Simulation summary

[r2SCAN+rVV10] rock-salt PbTe (Fm-3m), (111) surface, ending in half a plane of Pb over Te: Δz of surface Pb (positive away from the slab center) = -0.41 Å
[r2SCAN] Zr2TaC2 (C2/c), (10-1) surface, ending in Zr2TaC2 over Zr2TaC2: Δz of surface C (positive away from the slab center) = 0.04 Å, Δz of surface Ta (positive away from the slab center) = -0.14 Å
[r2SCAN] α-GaF3, (11-20)-oriented surface, outermost layer 2 F, subsurface F: Δz of surface F (positive away from the slab center) = 0.37 Å
[r2SCAN] double perovskite LuBa2SbO6, (110)-oriented surface, outermost layer 2 O, subsurface Ba2LuSbO2: Δz of surface O (positive away from the slab center) = -0.17 Å
[r2SCAN+rVV10] BaRbPS4 (Pnma), (011)-oriented surface, outermost layer Rb, subsurface S: Δz of surface Rb (positive away from the slab center) = -0.10 Å
[r2SCAN] Ni4La3Si4 (Immm), (010)-oriented surface, outermost layer Ni4La3Si4, subsurface Ni4La3Si4: Δz of surface La (positive away from the slab center) = -0.11 Å
[r2SCAN] Heusler AlPd2Sc, (110)-oriented surface, outermost layer AlPd2Sc, subsurface AlPd2Sc: Δz of surface Sc (positive away from the slab center) = 0.09 Å, Δz of surface Pd (positive away from the slab center) = -0.15 Å, Δz of surface Al (positive away from the slab center) = -0.08 Å
[r2SCAN] marcasite-type RuAs2, (010)-oriented surface, outermost layer As, subsurface Ru: Δz of surface As (positive away from the slab center) = 0.04 Å
[r2SCAN] AgCd2AlO4 (I-42m), (001) surface, ending in half a plane of Cd over 2 O: Δz of surface Cd (positive away from the slab center) = -0.76 Å
[r2SCAN] V2Zn4O9 (P21), (001)-oriented surface, outermost layer 2 O (out of 3 O), subsurface O, V, half a layer of V, O, ZnO, O (out of 3 O) and 2 O: Δz of surface O (positive away from the slab center) = 0.09 Å
[r2SCAN] Mg2Sr6N (Fm-3m), (111)-oriented surface, outermost layer Mg, subsurface 3 Sr: Δz of surface Mg (positive away from the slab center) = -0.28 Å
[r2SCAN] scheelite ThGeO4, (001)-oriented surface, outermost layer 2 O, subsurface ThGe: Δz of surface O (positive away from the slab center) = -0.07 Å
[r2SCAN] wurtz-stannite ZnCu2SiS4, (230)-oriented surface, outermost layer half a layer of ZnCu2SiS4, subsurface ZnCu2SiS4: Δz of surface Zn (positive away from the slab center) = -0.57 Å, Δz of surface Cu (positive away from the slab center) = -0.55 Å, Δz of surface Si (positive away from the slab center) = -0.74 Å
[r2SCAN] Al3O3N (Pnma), (100)-oriented surface, outermost layer half a layer of Al2O2, subsurface AlON: Δz of surface Al (positive away from the slab center) = -0.30 Å
[r2SCAN] MgLaCa (P4/nmm), (101)-oriented surface, outermost layer half a layer of Mg, subsurface CaLa: Δz of surface Mg (positive away from the slab center) = -0.10 Å
[r2SCAN] W7Ti (Im-3m), (211)-oriented surface, outermost layer half a layer of W, subsurface TiW3: Δz of surface W (positive away from the slab center) = -0.24 Å
[r2SCAN] Mg7In (I4/mmm), (114) surface, ending in Mg7In over Mg7In: Δz of surface Mg (positive away from the slab center) = 0.05 Å, Δz of surface In (positive away from the slab center) = 0.02 Å
[r2SCAN] Hf2Sr3O7 (Ccce), (010)-oriented surface, outermost layer O, subsurface Sr: Δz of surface O (positive away from the slab center) = -0.02 Å
[r2SCAN] CrP (Pnma), (100)-oriented surface, outermost layer P, subsurface Cr: Δz of surface P (positive away from the slab center) = -0.14 Å
[r2SCAN] Ga10PdLa2 (I4/mmm), (101)-oriented surface, outermost layer Ga, subsurface Ga, Ga, Ga and La: Δz of surface Ga (positive away from the slab center) = -0.09 Å
[r2SCAN] BiGaTeO6 (P312), (11-20) surface, ending in half a plane of O over half a plane of O and O: Δz of surface O (positive away from the slab center) = -0.33 Å
[r2SCAN] Bi2O2S (I4/mmm), (101)-oriented surface, outermost layer Bi, subsurface O: Δz of surface Bi (positive away from the slab center) = -0.13 Å
[r2SCAN] Pt2Mo-type Ni2Mo (Immm), (110)-oriented surface, outermost layer Ni2Mo, subsurface Ni2Mo: Δz of surface Ni (positive away from the slab center) = -0.06 Å, Δz of surface Mo (positive away from the slab center) = -0.06 Å
[r2SCAN] ordered Cd0.25Zn0.75O (Pmn21), (110)-oriented surface, outermost layer CdO, subsurface ZnO: Δz of surface O (positive away from the slab center) = -0.04 Å, Δz of surface Cd (positive away from the slab center) = -0.10 Å
[r2SCAN] CaN6 (Fddd), (010)-oriented surface, outermost layer 2 N, subsurface CaN2: Δz of surface N (positive away from the slab center) = -0.08 Å
[r2SCAN] InPd2Pr2 (P4/mbm), (100)-oriented surface, outermost layer half a layer of In, subsurface Pd: Δz of surface In (positive away from the slab center) = -0.33 Å
[r2SCAN] VS (P63/mmc), (21-30)-oriented surface, outermost layer S, subsurface 2 V, S and S: Δz of surface S (positive away from the slab center) = -0.03 Å
[r2SCAN+rVV10] PrNaTe2 (Fd-3m), (210)-oriented surface, outermost layer PrNaTe2, subsurface PrNaTe2: Δz of surface Na (positive away from the slab center) = -0.11 Å, Δz of surface Pr (positive away from the slab center) = -0.30 Å
[r2SCAN] InNi2Tb2 (Cmmm), (110)-oriented surface, outermost layer half a layer of In, subsurface Ni: Δz of surface In (positive away from the slab center) = -0.08 Å
[r2SCAN+rVV10] PdRb2Se2 (Immm), (001)-oriented surface, outermost layer Rb, subsurface PdSe2: Δz of surface Rb (positive away from the slab center) = -0.23 Å
[r2SCAN+rVV10] InSb2S4F (C2/m), (10-1)-oriented surface, outermost layer S, subsurface SbF: Δz of surface S (positive away from the slab center) = 0.47 Å
[r2SCAN] Ti2ON (P4/mmm), (100) surface, ending in half a plane of TiO over TiN: Δz of surface Ti (positive away from the slab center) = -0.28 Å, Δz of surface O (positive away from the slab center) = -0.13 Å